Calculations on H vacancy in C12H12CdCl2N2O2 (P-1) (site 2i at 0.08 0.91 0.7) with r2SCAN+rVV10 with HSE06 band edges yield a unpaired electrons (charge +1) of 0.00, a unpaired electrons (charge 0) of 1 and a unpaired electrons (charge -1) of 0.00. Calculations on Nb on Zr's site in Sc3In3ZrSe8 (R-3m) with r2SCAN+rVV10 with HSE06 band edges (remark: further charges may be stable) yield a unpaired electrons (charge -1) of 2 and a unpaired electrons (charge -2) of 3. With r2SCAN with HSE06 band edges, we obtain for a nickel-for-zinc substitution in ZnBeSi2N4 (No. 82) a unpaired electrons (charge +1) of 3, a unpaired electrons (charge 0) of 2 and a unpaired electrons (charge -1) of 1. With r2SCAN+rVV10 with HSE06 band edges, we obtain for a barium vacancy in BaS3 (No. 113) (remark: further charges may be stable) a unpaired electrons (charge 0) of 2, a unpaired electrons (charge -1) of 1 and a unpaired electrons (charge -2) of 0.00. With r2SCAN+rVV10 with HSE06 band edges, we obtain for a cobalt-for-zinc substitution in Ag2ZnSiTe4 (No. 82) a unpaired electrons (charge 0) of 3 and a unpaired electrons (charge -1) of 2. With r2SCAN with HSE06 band edges, we obtain for P vacancy in Mg2SnGeP4 (I-4) a unpaired electrons (charge +1) of 0.00, a unpaired electrons (charge 0) of 1 and a unpaired electrons (charge -1) of 0.00. With r2SCAN+rVV10 with HSE06 band edges, we obtain for a sulfur vacancy in SrAu2S2 (No. 141) a unpaired electrons (charge +2) of 0.00, a unpaired electrons (charge +1) of 1, a unpaired electrons (charge 0) of 0.00 and a unpaired electrons (charge -2) of 0.00. Calculations on an aluminum-for-magnesium substitution in MgMoTeO6 (No. 18) with r2SCAN+rVV10 with HSE06 band edges (remark: further charges may be stable) yield a unpaired electrons (charge +1) of 0.00 and a unpaired electrons (charge 0) of 1. Calculations on barium on the calcium site in Ba2CaC6O6N6 (No. 148) with r2SCAN with HSE06 band edges yield a unpaired electrons (charge +1) of 1 and a unpaired electrons (charge 0) of 0.00. Calculations on a lithium-for-strontium substitution in Sr2NF (No. 227) with r2SCAN with HSE06 band edges (remark: further charges may be stable) yield a unpaired electrons (charge 0) of 1 and a unpaired electrons (charge -1) of 0.00. With r2SCAN with HSE06 band edges, we obtain for a carbon-for-nitrogen substitution in GaAlN2 (No. 156) (1b site (1/3, 2/3, 0.87)) a unpaired electrons (charge +1) of 2, a unpaired electrons (charge 0) of 1 and a unpaired electrons (charge -1) of 0.00. Calculations on V on Ga's site in GaAlSb2 (R3m) with r2SCAN+rVV10 with HSE06 band edges yield a unpaired electrons (charge 0) of 2 and a unpaired electrons (charge -1) of 3.